DFT results

compound	symmetry	theory	result
rhombohedral MgSb2Te4	R-3m	r²SCAN+rVV10 with the gap of HSE06, with independent particles	extinction coefficient κ of the film at a wavelength of 193 nm 1.56; thin-film refractive index (n) at λ = 193 nm 1.18
K2CrO4	Pnma	HSE06 with independent particles	constringence from HSE06 hybrid-functional bands 21.2; electronic dielectric constant ε_∞ (HSE06, IPA) 3.28; α at 193 nm based on the HSE06 electronic structure 51.53 per μm